We ran DFT (r2SCAN) on the point defect Se(Br) in Ba2HFBr2 in P-4m2 (site fraction 1/8) and found that its total spin moment m_s of the cell is 0.999 μB and its largest on-site spin moment is 0.447 μB. We ran DFT (PBEsol) on the point defect Mg(Ti) (site 1 of 2) in Ti4CrAlC2 in P-6m2 (x_Mg = 6.25%) and found that its DOS near E_F (about ±0.4 eV) is 0.604 states/eV per atom, its spin polarization ratio near the Fermi energy is 13.09 %, its total spin moment m_s of the cell is 7.438 μB and its largest on-site spin moment is 2.212 μB.